First-principles data

With DFT-HSE06, we obtain for monoclinic CoRu5Sn6 (C2/m, No. 12) a net magnetic moment of 0.44 μB/atom. With GAM, we obtain for orthorhombic NbMoSe4 (Amm2, No. 38) (remark: doubtful: it includes the strain energy of another functional's geometry) an energy relative to the Pmmn order of -0.562 meV/atom. Calculations on UCu2Si2 (P4/nmm) with DFT-PBEsol yield a formation energy of -0.24 eV/atom. With GW (G₀W₀@PBEsol), we obtain for hexagonal Li3Sb (P63/mmc) (+1.2% biaxial strain in the (0001) plane) a computed band gap of 1.13 eV. In experiments on Li3Sb (hexagonal, P63/mmc), the band gap is 1.0 eV (n-type photocathode). Calculations on trigonal Hg2Cd4S3Se3 (P3m1, No. 156) (-0.8% biaxial strain in the (0001) plane) with GW (G₀W₀@r²SCAN) yield a computed band gap of 0.80 eV. Calculations on rhombohedral Ag9Al5Cd (R3, No. 146) with DFT-HSE06 yield a formation energy of 0.02 eV/atom. Calculations on tetragonal CrNbCN (P4/mmm, No. 123) (+0.8% biaxial strain in the (001) plane) with DFT-PBEsol yield a volume of 10.0 Å³/atom. With SCAN, we obtain for cubic MnBiO3 (Pm-3m, No. 221) a volume of 11.5 Å³/atom.